{"formula": "bare TiN(100) surface", "case": "reaction [CH3O]* + Ru(EtCp)2 → EtCp* + [CH3O]Ru(EtCp)* (Ru(EtCp)2 = bis(ethylcyclopentadienyl)ruthenium) at a full inhibitor layer of trimethoxy(phenyl)silane (bound by SiPh(OMe)3 → SiC8H11O2* + CH3O*; 1.1 per nm²), less one molecule per cell,, in-plane cell area 1.78 nm²", "xc": "r2SCAN+rVV10", "remark": "an unconfirmed saddle; its electronic state is in doubt", "net Bader charge of the reacting Ti atom at the TS [e]": 1.85, "net Bader charge of the reacting O atom at the TS [e]": -1.19, "net Bader charge of the reacting Ru atom at the TS [e]": 0.72}
{"formula": "gas-phase dissociative ionization e⁻ + Mg(NEt2)(OH) → Mg(OH)⁺ + NEt2 + 2 e⁻", "xc": "PBE0-D3(BJ)//ωB97X-D3(BJ)", "remark": "not checked against measurements", "thermodynamic energy threshold E_thr at 0 K [eV]": 10.34}
{"formula": "slab model of the orthorhombic Pca21 HfO₂ (101) surface (free-standing, 6 cation layers)", "case": "polar axis along c, 3 H₂O adsorbed on each surface and 1 H⁺ transferred from the positive to the negative surface per 36 Å² cell", "xc": "one-shot HSE06 on r2SCAN+rVV10 orbitals and geometries", "remark": "this method missed its lab check; sensitive to the arrangement of H; the k-mesh can miss a band edge", "bulk-referenced IP on the positive side of the polarization [eV]": 6.14, "ionization energy (IE) from the bulk VBM at the face with negative polarization charge [eV]": 6.33}
{"formula": "ordered PbZr₀.₅Ti₀.₅O₃", "sg": "#160", "case": "substitutional Nb impurity at the Zr site", "xc": "hybrid DFT (HSE06)", "remark": "less sure for a partly filled d or f shell; a charge may not be stable; the carriers may be the host's own; the host's gap is unsure; this method missed its lab check", "E(0/-1) - E_VBM [eV]": 3.41, "E_CBM - E(0/-1) [eV]": 0.52}